Computed values

At the r2SCAN meta-GGA level, O-site C paired with Hf-site Sc (C$_\text{O}$–Sc$_\text{Hf}$) in ordered Hf$_{0.5}$Zr$_{0.5}$O$_{2}$ (Pc, No. 7) (polar orthorhombic phase, alternating Hf/Zr (001) layers, charge state -1, O site coordinated by 2 Hf (2.04–2.13 Å) and 1 Zr (2.17 Å)) (remark: such values missed their lab check) shows an initial-state O 1s binding-energy shift from the perfect crystal (one atom 1.4 Å from the defect's centre) of 1.09 eV, an initial-state O 1s binding-energy shift from the perfect crystal (one atom 2.3 Å from the defect's centre) of -0.33 eV, an initial-state O 1s binding-energy shift from the perfect crystal (one atom 2.4 Å from the defect's centre) of -0.39 eV, an initial-state O 1s binding-energy shift from the perfect crystal (one atom 2.7 Å from the defect's centre) of -0.20 eV, an initial-state O 1s binding-energy shift from the perfect crystal (one atom 2.8 Å from the defect's centre) of -0.20 eV and an initial-state O 1s binding-energy shift from the perfect crystal (mean over 2 atoms 3.1 Å from the defect's centre) of -0.26 eV.